DFT results

According to DFT-r2SCAN, Lu$_2$B$_2$O$_4$SeS in Cm, No. 8 (remark: without LO-TO splitting) has a highest Γ-point phonon frequency of 1510 1/cm.

According to DFT-HSE06, Ca$_2$PSb$_2$ in Immm, No. 71 has a computed bandgap energy of 0.00 eV.

At the DFT-HSE06 level, Ba$_2$AlO$_3$Br in P4/nmm, No. 129 shows a computed bandgap energy of 4.57 eV.

According to HSE12s, MgNiO$_2$ in P4/mmm, No. 123 has a computed bandgap energy of 4.68 eV.